Calculated properties

Calculations on Si_Ga-O_P in zincblende gallium phosphide (charge -1, spin 1/2, about C1 symmetry, nucleus: Ga with 4 P at 2.37 to 2.39 Å, 7.09 Å from the atom with the most spin) with DFT-HSE06 (remark: this charge is never the stable one; the isotropic part lacks core polarization) yield an isotropic ⁶⁹Ga hyperfine coupling a of 224 MHz and an axial ⁶⁹Ga hyperfine coupling b (A∥ = a + 2b) of 6.79 MHz. With transition-state theory with Eckart tunneling on PBE0-D3(BJ)//ωB97X-D3(BJ), we obtain for the gas-phase abstraction Ru(EtCp)2 + F → Ru(cyclo[C(CHCH3)CHCHCHCH])(EtCp) + HF (remark: not checked against measurements; in ωB97M-V at 300 °C it's limited by collisions, so only an upper bound; overstated, as the saddle lies below the reactants; another path may be far faster) a log10 of the rate constant in cm³ molecule⁻¹ s⁻¹ (100 °C, high-pressure limit) of -9.3, a log10 of the rate constant in cm³ molecule⁻¹ s⁻¹ (200 °C, high-pressure limit) of -9.2, a log10 of the rate constant in cm³ molecule⁻¹ s⁻¹ (300 °C, high-pressure limit) of -9.2 and a log10 of the rate constant in cm³ molecule⁻¹ s⁻¹ (400 °C, high-pressure limit) of -9.2. Calculations on the pre-reaction complex for the gas-phase abstraction reaction IrH(CO)4 + Cl → Ir(CO)4 + HCl (total electron spin 1/2) with ωB97X-D3(BJ) yield a Ir-H distance (bond that the reaction breaks) of 1.61 Å, a Ir-H Mayer bond order (bond that the reaction breaks) of 0.78, a Cl-H distance (bond that the reaction forms) of 2.96 Å and a Cl-H Mayer bond order (bond that the reaction forms) of 0.00. With HISS, we obtain for H_i-V_Hf in monoclinic hafnium oxide (No. 14) (spin-polarized, total moment 0 μB at charge state +1 and 1 μB at charge state 0, not the lowest-energy structure but a metastable one at charge state +1) (remark: may be a broken-symmetry spin state; the host also self-traps holes; such values missed their lab check) a vertical photoionization energy (hole release from charge +1) of 2.06 eV. With harmonic transition-state theory on RPBE//rev-vdW-DF2, we obtain for the reaction Mo(N(CH3)2)4* → Mo(N(CH3)2)3* + N(CH3)2* on Mo(321) precovered with 5.4 Al per nm² (surface cell area 1.67 nm²) (remark: may be too fast, as any rise to the separated fragments isn't counted) a log10 of the reaction probability per collision from the gas (300 °C) of -13.5. Calculations on interstitial H in amorphous In-Sn-Zn oxide (In:Sn:Zn = 3:1:2) with DD-PBE0 (remark: a learned potential made the glass; not checked against measurements; only 6 of 18 sites gave a value; in r2SCAN it would probably ionise first at some sites; a larger cell would probably lower r2SCAN's barrier at most sites) yield a standard deviation over sites of the lowest single-hop barrier (charge -1, from H on metal to a hydroxyl) of 0.33 eV. Calculations on an ordered monolayer of the phosphonic acid C11H23O3P (R-PO(OH)2 → RPO3H* + H*, R = undec-10-enyl, H* on a surface anion) on clean rutile SnO2(110) with optB88-vdW on rev-vdW-DF2 geometries (remark: not checked against measurements; sensitive to the slab's thickness; a small difference, which magnifies errors; at one density or more, a proton has passed between the heads, so the equation gives their average form; at one density or more, protons moved, so the layer isn't quite the equation's product) yield a reaction energy per added molecule (on going from 2.33 to 3.11 per nm², negative if favourable) of -3.6 eV. With DFT-HSE06, we obtain for F on O's site next to Hf on Zr's site in monoclinic ZrO2 (P21/c) (charge 0, spin 1/2, on the O site with 3 Zr at a mean 2.09 Å, about C1 symmetry, nucleus: Zr with 7 O at 2.07 to 2.26 Å, 3.39 Å from the atom with the most spin) (remark: not checked against measurements) a quadrupole coupling eQVzz/h of ⁹¹Zr of -27.0 MHz and a field-gradient asymmetry η of 0.76.